Simulation summary

SrSmGa3O7 (space group Cmm2), (110) surface; DFT-r2SCAN; surface energy per unit area 1.57 J/m²
BaSrInSbO6 (space group F-43m); r²SCAN, without spin-orbit coupling, over all directions; electron effective mass m* 0.23 m0